Simulation summary

Task: estimate the PBE+U result for a (100)-oriented slab of ordered Zr<sub>0.5</sub>Ti<sub>0.5</sub>O<sub>2</sub> (about 8 Å thick).
Answer: E<sub>vac</sub> − E<sub>VBM</sub> 6.62 eV

Q: What does HSE06@PBE give for the (110) surface of double perovskite Cs<sub>2</sub>AgInF<sub>6</sub> (6.4 Å film)?
A: The E<sub>vac</sub> − E<sub>VBM</sub> is 7.76 eV.

Q: What does PBE+D3(BJ) give for a sheet of MoWSe4 in C2/m (1 layer)?
A: The E<sub>vac</sub> − E<sub>VBM</sub> is 5.17 eV.

Task: estimate the LDA result for the (11-20) surface of trigonal InBSb<sub>2</sub> in P3m1 (8.1 Å film).
Answer: E<sub>vac</sub> − E<sub>VBM</sub> 4.50 eV

Q: What does PBEsol give for the (11-20) surface of rhombohedral MgSiN<sub>2</sub> in R-3m (5.7 Å film)?
A: The E<sub>vac</sub> − E<sub>VBM</sub> is 4.68 eV.

Q: What does HSE06@PBE give for the (010) surface of orthorhombic SrSnS<sub>3</sub> in Pnma (5.8 Å film)?
A: The E<sub>vac</sub> − E<sub>VBM</sub> is 6.84 eV.

Task: estimate the PBEsol result for the (100) surface of orthorhombic ordered Ga<sub>0.8</sub>Al<sub>0.2</sub>As in Imm2 (8.1 Å film).
Answer: E<sub>vac</sub> − E<sub>VBM</sub> 5.07 eV

Q: What does PBE give for the (001) surface of monoclinic GeSi<sub>2</sub> in C2/c (12.9 Å film, hydrogen-capped)?
A: The E<sub>vac</sub> − E<sub>VBM</sub> is 4.47 eV.

Task: estimate the HSE06@PBE result for a sheet of Zn6P3I2Cl (remark: doubtful).
Answer: E<sub>vac</sub> − E<sub>VBM</sub> 4.47 eV

Q: What does r2SCAN give for the (100) surface of orthorhombic ordered Ga<sub>0.2</sub>Al<sub>0.8</sub>As in Imm2 (8.1 Å film)?
A: The E<sub>vac</sub> − E<sub>VBM</sub> is 5.58 eV.

Task: estimate the PBEsol result for the (11-20) surface of rhombohedral LiNbO<sub>3</sub> in R3c (5.1 Å film).
Answer: E<sub>vac</sub> − E<sub>VBM</sub> 6.37 eV

Task: estimate the PBEsol result for the (11-20) surface of Na6SbBi in P-6m2 (5.4 Å film).
Answer: E<sub>vac</sub> − E<sub>VBM</sub> 2.92 eV

Q: What does LDA give for a 2D slab of α-MoTe<sub>2</sub> (2 layers)?
A: The E<sub>vac</sub> − E<sub>VBM</sub> is 5.07 eV.
When MoTe2 (P63/mmc) is measured, the ionisation energy is 4.9 eV ((0001) face, photoemission).

Task: estimate the HSE06 result for a 2D slab of trigonal MoSSe in P-3m1 (1 layer) (remark: doubtful).
Answer: E<sub>vac</sub> − E<sub>VBM</sub> 5.70 eV

Task: estimate the PBEsol result for the (001) surface of monoclinic ordered Ge<sub>0.5</sub>Si<sub>0.5</sub>O<sub>2</sub> in C2 (19.0 Å film).
Answer: E<sub>vac</sub> − E<sub>VBM</sub> 8.13 eV

Q: What does WC give for the (100) surface of orthorhombic In<sub>3</sub>NAs<sub>2</sub> in Imm2 (4.0 Å film)?
A: The E<sub>vac</sub> − E<sub>VBM</sub> is 5.25 eV.

Task: estimate the PBE result for the (11-20) surface of trigonal Sc<sub>2</sub>CSe in P3m1 (7.6 Å film).
Answer: E<sub>vac</sub> − E<sub>VBM</sub> 3.84 eV

Task: estimate the PBEsol result for the (11-20) surface of CuPt-ordered InAs<sub>0.5</sub>Sb<sub>0.5</sub> (4.5 Å film).
Answer: E<sub>vac</sub> − E<sub>VBM</sub> 4.96 eV

Q: What does r2SCAN give for a sheet of InTeI?
A: The E<sub>vac</sub> − E<sub>VBM</sub> is 6.45 eV.

Q: What does PW91 give for a sheet of HfZrPtS6?
A: The E<sub>vac</sub> − E<sub>VBM</sub> is 6.28 eV.

Q: What does PBEsol give for the (11-20) surface of trigonal Si<sub>2</sub>CGe in P3m1 (6.9 Å film)?
A: The E<sub>vac</sub> − E<sub>VBM</sub> is 4.63 eV.

Task: estimate the HSE06 result for a (10-10) film of ZnTe (about 11 Å thick, with Se for the outermost Te).
Answer: E<sub>vac</sub> − E<sub>VBM</sub> 5.93 eV

Q: What does HSE06+D3(BJ) give for the (11-20) surface of rhombohedral CdScInO<sub>4</sub> in R3m (5.2 Å film)?
A: The E<sub>vac</sub> − E<sub>VBM</sub> is 6.20 eV.

Q: What does HSE06@PBE give for a 2D slab of rhombohedral SbI<sub>3</sub> in R-3 (2 layers)?
A: The E<sub>vac</sub> − E<sub>VBM</sub> is 6.42 eV.

Task: estimate the PBEsol result for the (110) surface of tetragonal ordered PbS<sub>0.8</sub>Te<sub>0.2</sub> in I4/m (20.1 Å film).
Answer: E<sub>vac</sub> − E<sub>VBM</sub> 4.28 eV

Q: What does r2SCAN give for the (010) surface of orthorhombic Al<sub>5</sub>PAs<sub>3</sub>Sb in Imm2 (8.2 Å film)?
A: The E<sub>vac</sub> − E<sub>VBM</sub> is 5.21 eV.

Q: What does r2SCAN give for the (001) surface of orthorhombic BaGeO<sub>3</sub> (12.8 Å film)?
A: The E<sub>vac</sub> − E<sub>VBM</sub> is 5.42 eV.

Q: What does r2SCAN give for the (001) surface of rutile-type CaBr<sub>2</sub> in P4<sub>2</sub>/mnm (11.0 Å film)?
A: The E<sub>vac</sub> − E<sub>VBM</sub> is 6.63 eV.

Task: estimate the revPBE result for the (010) surface of Al3PAs2 in Cc (6.0 Å film).
Answer: E<sub>vac</sub> − E<sub>VBM</sub> 5.27 eV

Task: estimate the PBEsol result for the (100) surface of tetragonal HfO<sub>2</sub> in P4<sub>2</sub>/nmc (3.6 Å film).
Answer: E<sub>vac</sub> − E<sub>VBM</sub> 6.13 eV

Q: What does rev-vdW-DF2 give for a 2D slab of orthorhombic ordered SnS<sub>0.5</sub>Se<sub>0.5</sub> in Amm2 (2 layers) (remark: doubtful)?
A: The E<sub>vac</sub> − E<sub>VBM</sub> is 4.51 eV.

Q: What does PBE give for the (001) surface of monoclinic La<sub>2</sub>SO<sub>6</sub> in C2/c (4.0 Å film)?
A: The E<sub>vac</sub> − E<sub>VBM</sub> is 5.38 eV.